r2SCAN+U run on rhombohedral Cr₃LiO₆ (space group R3) finished: density = 4.60 g cm⁻³, Fermi-level density of states = 0.403 per eV per atom